DFT results

## α-NiMoO₄, As_Ni (site 2 of 2), on 1 of 4 sublattice sites
r²SCAN results
net spin moment of the cell: 5 μB
largest spin moment on one atom: 1.652 μB

## K₂PbSSe (P1̄), As_Se, on 1 of 6 sublattice sites
GGA-PBEsol results
remark: doubtful: it relaxed to a cell whose proportions differ from the given one's by over 8%
net spin moment of the cell: 0.993 μB
largest spin moment on one atom: 0.276 μB

## inverse spinel CuGa₂O₄ (Imma), Si_Ga (4-fold site), on 1 of 8 sublattice sites
GGA-PBEsol results
net spin moment of the cell: 3 μB
largest spin moment on one atom: 0.539 μB

## NbNi₂Zn₃ (P4/mmm), Mn_Ni, on 1 of 8 sublattice sites
GGA-PBEsol results
remark: doubtful
net spin moment of the cell: 3.595 μB

## akimotoite (MgSiO3) (R-3), Co substituting for Mg, 1 in 8
r²SCAN results
net spin moment of the cell: 3 μB
largest spin moment on one atom: 2.592 μB

## MgSnSi₂O₇ (C2), Al_Si, on 1 of 6 sublattice sites
TASK results
net spin moment of the cell: 1 μB
largest spin moment on one atom: 0.399 μB

## CsRbAg2HfSe4 (P2), neutral Hf-on-Ag antisite (site 2 of 2), 36-atom cell
r2SCAN+D3(BJ) results
net spin moment of the cell: 1 μB
largest spin moment on one atom: 0.207 μB

## BaOsCoO₆ (P312), neutral V_O, supercell of 27 atoms
GGA-PBEsol results
net spin moment of the cell: 1 μB
largest spin moment on one atom: 0.664 μB

## In₈PAs₇ (Cm), Fe_In (site 5 of 8), on 1 of 16 sublattice sites
GGA-PBEsol results
remark: doubtful: the moment doesn't fit the electron count, so bands are partly filled on this k-mesh
net spin moment of the cell: 3.222 μB
largest spin moment on one atom: 2.656 μB

## SiC₂N₄ (Pn3̄m), Rh_Si, on 1 of 8 sublattice sites
PBEsol+SOC results
net spin moment of the cell: 1.015 μB
largest spin moment on one atom: 0.606 μB
largest orbital moment on one atom, in size: 0.200 μB

## TaCl₃Br (Immm), Se_Br, on 1 of 8 sublattice sites
optB86b-vdW results
net spin moment of the cell: 0.999 μB
largest spin moment on one atom: 0.330 μB

## ZrGe₅N₈ (I4̄), neutral V_N (next to 3 Ge), supercell of 28 atoms
r2SCAN+D3(BJ) results
net spin moment of the cell: 1 μB
largest spin moment on one atom: 0.126 μB

## Sb₄Te₃ (R3̄m), Mn_Sb (6-fold site), on 1 of 28 sublattice sites
HSE results
net spin moment of the cell: 6 μB
largest spin moment on one atom: 4.633 μB

## K₂FeGeTe₄ (I4̄2m), Ag_Fe, on 1 of 4 sublattice sites
r2SCAN+rVV10 results
net spin moment of the cell: 13 μB
largest spin moment on one atom: 3.612 μB

## SnGe₃Si₃ (Cm), Mn_Si (site 5 of 6), on 1 of 18 sublattice sites
r²SCAN results
remark: doubtful: the moment doesn't fit the electron count, so bands are partly filled on this k-mesh
net spin moment of the cell: 3.444 μB
largest spin moment on one atom: 3.858 μB

## In4S3Se3 (Cm), neutral In vacancy (site 4 of 4), 30-atom cell
r²SCAN results
net spin moment of the cell: 1 μB
largest spin moment on one atom: 0.403 μB

## EuMg2H6 (P4/mmm), neutral H vacancy (14-fold site), 36-atom cell
HSE results
remark: doubtful
net spin moment of the cell: 29 μB

## Na₄NpO₅ (I4/m), neutral V_O (5-fold site), supercell of 30 atoms
LDA+U results
net spin moment of the cell: 5 μB
largest spin moment on one atom: 1.676 μB

## Zr₂N₂O (C2/m), neutral V_Zr (6-fold site), supercell of 30 atoms
GGA-PBEsol results
remark: doubtful: the moment doesn't fit the electron count, so bands are partly filled on this k-mesh
net spin moment of the cell: 2.914 μB
largest spin moment on one atom: 0.575 μB

## KBaSb (F4̄3m), Te_Sb, on 1 of 8 sublattice sites
SCAN+rVV10 results
remark: doubtful: the moment doesn't fit the electron count, so bands are partly filled on this k-mesh
net spin moment of the cell: 0.720 μB
largest spin moment on one atom: 0.007 μB

## Rb₂Sb₂SSe₃ (P1), P_Se (site 1 of 3), on 1 of 12 sublattice sites
LDA results
net spin moment of the cell: 1 μB
largest spin moment on one atom: 0.419 μB

## ScTaO₄ (P2/m), neutral Ta_Sc, supercell of 24 atoms
r2SCAN+D3(BJ) results
net spin moment of the cell: 2 μB
largest spin moment on one atom: 0.368 μB

## RaPdO₃ (P6₃mc), Cu_Pd, on 1 of 6 sublattice sites
PBEsol+SOC results
net spin moment of the cell: 1.044 μB
largest spin moment on one atom: 0.427 μB
largest orbital moment on one atom, in size: 0.044 μB

## SrBi₂O₆ (P3̄1m), Ru_Bi, on 1 of 6 sublattice sites
AM05 results
net spin moment of the cell: 3.001 μB
largest spin moment on one atom: 1.616 μB

## HfSnSe₄ (P3̄m1), As_Se (next to 3 Sn), on 1 of 16 sublattice sites
r2SCAN+D3(BJ) results
remark: doubtful: the moment doesn't fit the electron count, so bands are partly filled on this k-mesh
net spin moment of the cell: 0.778 μB
largest spin moment on one atom: 0.187 μB

## spinel Mg₂GeO₄, Ag_Mg, on 1 of 16 sublattice sites
PBEsol+SOC results
net spin moment of the cell: 0.996 μB
largest spin moment on one atom: 0.406 μB
largest orbital moment on one atom, in size: 0.126 μB

## TiVO₃ (R3c), neutral v_Ti, supercell of 40 atoms
r²SCAN results
net spin moment of the cell: 1.998 μB
largest spin moment on one atom: 2.138 μB

## Heusler LiRhGa₂, Fe_Rh, on 1 of 8 sublattice sites
LDA results
remark: doubtful
net spin moment of the cell: 0.816 μB

## S₄O₁₅I₂ (P1), Se_I (site 1 of 2), 25% Se doping
TASK results
net spin moment of the cell: 0.999 μB

## MgNi₄O₈ (R3̄m), Ag_Ni (site 2 of 2), on 1 of 8 sublattice sites
WC results
remark: doubtful: the moment doesn't fit the electron count, so bands are partly filled on this k-mesh
net spin moment of the cell: 2.065 μB
largest spin moment on one atom: 1.568 μB

## Fe₂TlSnO₆ (R3), Ru_Fe (site 2 of 2), on 1 of 8 sublattice sites
HSE results
remark: doubtful
net spin moment of the cell: 4.004 μB
largest spin moment on one atom: 4.140 μB

## WMo₃S₄Te₄ (Pmm2), neutral Mo_Te (next to 3 Mo), supercell of 24 atoms
r²SCAN results
net spin moment of the cell: 2 μB
largest spin moment on one atom: 1.746 μB